First-principles data

At the PBE level, tetragonal Ba2 O6 Sn1 Ti1 (P4/mmm, no. 123) (remark: doubtful) shows a directionally averaged hole effective mass (harmonic mean) of 1.164 mₑ. According to PBEsol, γ-TaNO (remark: doubtful) has a directionally averaged hole effective mass (harmonic mean) of 1.066 mₑ. At the PBEsol level, ZrS2 (P21/c) (-0.8% biaxial strain in the (010) plane) shows a directionally averaged hole effective mass (harmonic mean) of 0.426 mₑ, a total energy per atom referenced to zero strain of 0.863 meV per atom and an average of the two in-plane principal stresses (tension taken as positive) of -0.638 GPa. According to PBE, monoclinic ordered Na0.5Li0.5Ta0.5Nb0.5O3 (C2, no. 5) (remark: doubtful) has a directionally averaged hole effective mass (harmonic mean) of 2.190 mₑ. At the PBE level, an atomically thin sheet of ordered W0.5Mo0.5S2 (in-plane uniaxial ε = +2%, ⊥ shortest lattice translation, other dimensions kept constant) shows a directionally averaged hole effective mass (harmonic mean) of 0.461 mₑ. According to LDA, monoclinic Ag1 F6 Na5 (P2/m, no. 10) (+2.4% uniaxial deformation along [100], cell otherwise fixed) (remark: doubtful) has a directionally averaged hole effective mass (harmonic mean) of 8.979 mₑ. At the LDA level, tetragonal ordered Ba0.5Sr0.5ZrO3 (P4/mmm, no. 123) (+3.6% (001) biaxial strain) (remark: doubtful) shows a directionally averaged hole effective mass (harmonic mean) of 1.290 mₑ. According to WC, rhombohedral AlF3 (external pressure of 4 GPa) (remark: doubtful) has a directionally averaged hole effective mass (harmonic mean) of 8.328 mₑ. At the PBEsol level, MgHfO3 (Pnma) shows a directionally averaged hole effective mass (harmonic mean) of 0.805 mₑ. At the PBE level, rhombohedral In1 O6 Sc1 Y2 (R3, no. 146) (remark: doubtful) shows a directionally averaged hole effective mass (harmonic mean) of 2.995 mₑ. At the r2SCAN level, rhombohedral Cu3 Sc1 Se3 (R-3, no. 148) (external pressure of 15 GPa) shows a directionally averaged hole effective mass (harmonic mean) of 0.320 mₑ. According to vdW-DF2, Si3GeO8 (C2/m) has a directionally averaged hole effective mass (harmonic mean) of 1.388 mₑ. At the PBEsol level, tetragonal Se3 W1 (P4/mbm, no. 127) (remark: doubtful: the gap is so narrow that the bands may be inverted) shows a directionally averaged hole effective mass (harmonic mean) of 0.722 mₑ. According to PBEsol, LaLuSc2O6 (P4/mmm) has a directionally averaged hole effective mass (harmonic mean) of 0.671 mₑ. According to BLYP+D3(BJ), moschelite (HgI) (+0.75% uniaxial strain parallel to [100]) (remark: doubtful: the gap is so narrow that the bands may be inverted) has a directionally averaged hole effective mass (harmonic mean) of 0.354 mₑ. At the GLLB-SC level, orthorhombic As1 Au1 K2 (Cmcm, no. 63) (under biaxial strain of +2% in the (001) plane, other dimensions fixed) (remark: doubtful) shows a directionally averaged hole effective mass (harmonic mean) of 1.948 mₑ.